Simulation summary

1. BaSrRhO3 (C2/m, #12): DFT-PBEsol density of states within about 0.4 eV of the Fermi level 0.389 states/eV per atom, shear modulus (Hill average) 58.55 GPa, Young's modulus (Hill average) 149.6 GPa, Poisson's ratio (Hill average) 0.278, longitudinal speed of sound in a polycrystal 5.353 km/s, transverse speed of sound in a polycrystal 2.969 km/s
2. Sr2Ag4TeS3 (Amm2): BEEF-vdW volume 24.2 Å³/atom
3. SrMoF6 (I4/m), (110) surface, 4.3 Å film: DFT-PBEsol (remark: doubtful: the average over energy may be far from the value at the Fermi level itself, and can even change the other way) density of states within about 0.2 eV of the Fermi level 0.703 states/eV per atom
4. Ta2W5 (R-3m, #166), (0001) surface plane, 6.4 Å film: rMS-RPBEl work function 4.07 eV
5. LiBaGaP2 (C2/m, #12): DFT-HSE06 shortest distance between two atoms 2.378 Å
6. La5Ga2 (Ibam, #72), (100) surface plane, 7.9 Å film: MACE-MPA-0 (machine-learned potential) surface energy 0.72 J/m2
7. AgCuNiSn (R-3m, #166), neutral Sn vacancy (next to 2 Cu and 6 Ni), 32-atom cell: DFT-PBEsol density of states within about 0.4 eV of the Fermi level 0.439 states/eV per atom
8. Ti2GeO6 (P42/mnm), (001) surface, 8.8 Å film: TASK electron affinity 4.10 eV
9. Al16P10SiAs5 (P1, #1), middle pair: DFT-PBEsol computed widest gap near the Fermi level 1.285 eV, computed gap between filled and empty levels 0.000 eV
10. TiBr2I (Ama2, #40): MS2 (remark: doubtful) spin polarisation near the Fermi level 23.81 %
11. Ba3CaLa2N4 (Pm, #6): r²SCAN+D3(BJ) density 5.073 g/cm³, mean distance to the nearest neighbour 2.596 Å, lattice constant a 6.569 Å, lattice constant b 3.784 Å, lattice constant c 10.57 Å, β of the conventional cell 101.8 °
12. BeZn3Te4 (P-43m, #215): DFT-HSE06 computed widest gap near the Fermi level 2.728 eV, computed gap between filled and empty levels 2.728 eV